DFT results

DFT (r2SCAN) run on ScInS2 in P6_3/mmc finished: mean electron mass = 0.41 electron masses
DFT (LDA) run on rubidium azide in R-3m finished: mean electron mass = 0.91 electron masses
DFT (r2SCAN) run on Rb4NaH5 in R-3m (remark: doubtful) finished: mean electron mass = 0.50 electron masses
DFT (r2SCAN) run on PbSnSTe in P2_1/m finished: mean electron mass = 0.18 electron masses
DFT (r2SCAN) run on GaAl4P4As in R3m finished: mean electron mass = 0.33 electron masses
hybrid DFT (HSE06) run on wurtzite gallium(III) arsenide in P6_3mc finished: mean electron mass = 0.06 electron masses [lab value: GaAs (phase not stated): electron mass 0.0665 m_e (Gamma6 band edge)]
r²SCAN+rVV10 run on Pb4SnSTe4 in I4mm (remark: doubtful: the gap is so narrow that the bands may be inverted) finished: mean electron mass = 0.27 electron masses
hybrid DFT (HSE06) run on ZnAl4As4S in R3m, -1.2% biaxial strain in the (0001) plane finished: mean electron mass = 0.33 electron masses
hybrid DFT (HSE06) run on α-BFO, shear strain of +3.6% between the [0001] and [11-20] directions finished: mean electron mass = 2.05 electron masses
GAM run on Pb4GaNbO8 in Cmmm, at 2 GPa (remark: doubtful) finished: mean electron mass = 0.37 electron masses
DFT (r2SCAN) run on Sr2LaTaO6 in C2/m finished: mean electron mass = 0.80 electron masses
optB88-vdW run on CBr4N2S3 in Pna21 (remark: doubtful) finished: mean electron mass = 6.80 electron masses
rVV10 run on C10H34N4Na2O22P4 in P-1 (remark: doubtful: the cell isn't fully relaxed) finished: mean electron mass = 4.70 electron masses
DFT (r2SCAN) run on zircon-type ytterbium arsenate, -3% uniaxial strain parallel to [001] finished: mean electron mass = 0.43 electron masses
TASK run on table salt in R3m, (11-20) biaxial strain, ε = +3% finished: mean electron mass = 0.53 electron masses
hybrid DFT (HSE06) run on RTP (RbTiPO5) (remark: doubtful) finished: mean electron mass = 2.07 electron masses
DFT (r2SCAN) run on RbYIn2Br6 in R3 (remark: doubtful) finished: mean electron mass = 1.91 electron masses
DFT (r2SCAN) run on Rb2TlPO4 in Imm2 finished: mean electron mass = 1.12 electron masses
TPSS run on InB3N4 in Amm2, (010) biaxial strain, ε = -0.75% finished: mean electron mass = 0.28 electron masses
LAK run on BaHfBi2O8 in C2/m finished: mean electron mass = 0.34 electron masses
hybrid DFT (HSE06) run on TlGaF6 in R-3, in the InGaF6 lattice finished: mean electron mass = 0.55 electron masses
r²SCAN+D4 run on POBr3 in Pmn21 finished: mean electron mass = 1.44 electron masses
SG4 run on beta-cristobalite silicon dioxide in I-42d finished: mean electron mass = 0.56 electron masses [lab value: SiO2 (amorphous): electron mass 0.5 m_e (film, tunnelling effective mass, thermally grown thin oxide, Fowler-Nordheim tunnelling)]
DFT-PBEsol run on InGa5Al2As8 in C2, at 4.5 GPa finished: mean electron mass = 0.08 electron masses
DFT (r2SCAN) run on aluminum(II) oxide in Imm2, (010) biaxial strain, ε = -2% (remark: doubtful) finished: mean electron mass = 0.66 electron masses
r²SCAN+rVV10 run on K3NaNb4O12 in Im-3m (remark: doubtful) finished: mean electron mass = 0.41 electron masses
DFT (r2SCAN) run on Sr3HfMn2O9 in P-3m1 (remark: doubtful) finished: mean electron mass = 0.59 electron masses
EV93 run on Au2SiSe3 in Cmc2_1, in the Ag2SiSe3 lattice finished: mean electron mass = 0.50 electron masses
GFN1-xTB (tight binding) run on silicon carbide in P3m1 finished: mean electron mass = 0.60 electron masses [lab value: SiC (alpha, wurtzite, P63mc): electron mass 0.6 m_e (300 K)]
DFT-PBEsol run on YScGa2N4 in I-4m2 finished: mean electron mass = 0.46 electron masses
DFT (LDA) run on Cs2HfI3Cl3 in Fmm2 (remark: doubtful) finished: mean electron mass = 1.36 electron masses
DFT (LDA) run on C10H8N6 in P21, at 1.5 GPa (remark: doubtful) finished: mean electron mass = 5.25 electron masses